Crystal; Case; Theory; Remark; Result
Si→Sb substitution at the ZrSi(001)/Si(111) junction interface; impurity sheet density 1.95×10¹⁴ cm⁻²; r2SCAN; "the contact is strongly strained; an idealized interface; this method failed its lab check"; "segregation energy from bulk Si -0.96 eV; E(solute at interface) − E(solute in bulk ZrSi) -1.47 eV; site energy inside ZrSi with respect to that inside Si 0.52 eV"
B segregated at the SiO2/Si(111) interface on the Si site, abrupt interface model; impurity sheet density 1.95×10¹⁴ cm⁻²; HSE06; "an idealized interface; this method failed its lab check"; segregation energy from bulk Si -0.42 eV
C_Ge or C_Si at the Ge/Si0.25Ge0.75(001) heterointerface; impurity sheet density 1.59×10¹⁴ cm⁻²; HSE06; the alloy is an ordered stand-in; "E(solute at interface) − E(solute in bulk Si0.25Ge0.75) -0.02 eV; segregation energy from bulk Ge -0.13 eV; E(solute in Ge) − E(solute in Si0.25Ge0.75) 0.11 eV; band offset shift (Ge − Si0.25Ge0.75) -0.01 eV"
Ge in place of Si at the interface of TiN(001) on Si(001); 1.35×10¹⁴ per cm²; HSE06; "an idealized interface; the same calculation in r2SCAN failed its lab check"; segregation energy from bulk Si -0.15 eV
P in place of Si at the interface of NiSi(212) on Si(001); 0.56×10¹⁴ per cm²; r2SCAN; "a nearly equal site gives another shift; the contact is strongly strained; the reference site may not be converged; an idealized interface; this method failed its lab check"; "segregation energy from bulk Si -0.62 eV; E(solute at interface) − E(solute in bulk NiSi) -0.61 eV"
GaAs on Ge(110) with Se incorporated on Ge sites at the interface; impurity sheet density 1.46×10¹⁴ cm⁻²; HSE06; -; "segregation energy from bulk Ge -0.43 eV; band line-up shift (GaAs minus Ge) 0.41 eV"
substitutional S impurity (As or P site) at the In0.5Ga0.5As/InP(001) interface; impurity sheet density 1.43×10¹⁴ cm⁻²; r2SCAN; -; "E(solute at interface) − E(solute in bulk InP) -0.04 eV; E(solute at interface) − E(solute in bulk In0.5Ga0.5As) -0.06 eV; partition energy in In0.5Ga0.5As relative to InP 0.01 eV"
substitutional Be impurity (Al or Ga site) at the AlAs/GaAs(001) interface; impurity sheet density 1.56×10¹⁴ cm⁻²; r2SCAN; -; "E(solute at interface) − E(solute in bulk GaAs) 0.06 eV; E(solute at interface) − E(solute in bulk AlAs) -0.34 eV; partition energy in AlAs relative to GaAs 0.39 eV"
Pt in place of Ti at the interface of TiN(001) on InP(001); 0.72×10¹⁴ per cm²; r2SCAN; "the contact is strongly strained; an idealized interface; this method failed its lab check on Si and Ge"; E(solute at interface) − E(solute in bulk TiN) -4.25 eV
interfacial Be impurity occupying the Al, Ga or In site in the In0.5Al0.5P-on-In0.5Ga0.5P(001) heterostructure; impurity sheet density 0.78×10¹⁴ cm⁻²; r2SCAN; -; "E(solute at interface) − E(solute in bulk In0.5Ga0.5P) 0.03 eV; E(solute at interface) − E(solute in bulk In0.5Al0.5P) -0.19 eV"
Pt impurity on the Ti site at the interface between C54-phase TiSi2(111) and Si(001); impurity sheet density 0.56×10¹⁴ cm⁻²; r2SCAN; "another sort of site lies lower; an idealized interface; this method failed its lab check"; "segregation energy referenced to the C54-TiSi2 interior (negative favours the interface) -1.63 eV; Schottky barrier height change for electrons relative to the clean interface 0.07 eV"
H_i at the CoSi2(111)/Si(111) interface, type A; impurity sheet density 1.95×10¹⁴ cm⁻²; r2SCAN; "the contact is strongly strained; an idealized interface; this method failed its lab check"; "segregation energy from bulk Si -0.83 eV; E(solute at interface) − E(solute in bulk CoSi2) 0.01 eV; site energy inside CoSi2 with respect to that inside Si -0.84 eV"
N incorporated on Ge or Si sites at the boundary between the Ge layer and the underlying Si(110); impurity sheet density 1.59×10¹⁴ cm⁻²; HSE06; another sort of site lies lower; "segregation energy from bulk Si -0.17 eV; segregation energy from bulk Ge -0.59 eV; impurity energy in bulk germanium relative to bulk silicon 0.42 eV"
Si→N substitution at the NiSi(010)/Si(001) junction interface; impurity sheet density 1.69×10¹⁴ cm⁻²; r2SCAN; "another sort of site lies lower; a nearly equal site gives another shift; a lone dopant may differ; an idealized interface; this method failed its lab check"; "segregation energy from bulk Si -1.93 eV; E(solute at interface) − E(solute in bulk NiSi) -3.27 eV; site energy inside NiSi with respect to that inside Si 1.34 eV; Schottky barrier height change for electrons relative to the clean interface 0.11 eV"
GaAs on Ge(001) with S incorporated on Ge sites at the interface; impurity sheet density 0.78×10¹⁴ cm⁻²; r2SCAN; -; "segregation energy from bulk Ge -0.73 eV; band line-up shift (GaAs minus Ge) 0.20 eV"
interstitial H at the NiSi0.5Ge0.5(10-1)/Si0.5Ge0.5(111) interface; impurity sheet density 0.94×10¹⁴ cm⁻²; r2SCAN; "an idealized interface; this method failed its lab check"; "E(solute at interface) − E(solute in bulk Si0.5Ge0.5) -1.57 eV; E(solute at interface) − E(solute in bulk NiSi0.5Ge0.5) -0.73 eV"